## L12 FePt3 (Pm-3m, cubic), (111) surface, 8.9 Å thick layer
DFT (r2SCAN) results
remark: not the ground state
electron work function: 5.33 eV